| Crystal | Space group | Case | Method | Result |
|---|---|---|---|---|
| Ta2VC2 | R-3m | - | MS1 | formation energy from the elements -0.5 eV per atom |
| Sn2S2SeTe | P3m1 | +1% uniaxial strain along [1-100] | rVV10 | mean atomic volume 27 Å³/atom |
| In₂GaPAs₂ | Imm2 | - | r2SCAN | cell parameter a 4.144 angstrom; unit-cell edge length b 12.51 angstrom; c-axis lattice parameter 5.905 angstrom; crystal density 5.207 g/cm³; ⟨dNN⟩ 2.482 angstrom |
| BaSr2In | I4/mmm | - | r2SCAN+SOC | DOS within ~0.2 eV of EF 0.818 states/eV per atom |